Crystal	Symmetry	Method	Calculated widest gap near the Fermi level [eV]	Calculated gap between filled and empty levels [eV]
Al7P2As2Sb3	Cm	hybrid DFT (HSE06)	0.951	0.951